Crystal, Symmetry, Functional, Remark, Reciprocal of the direction-averaged inverse hole effective mass [m_0]
TlMgSbBr6, P-31m, r2SCAN, doubtful, 1.679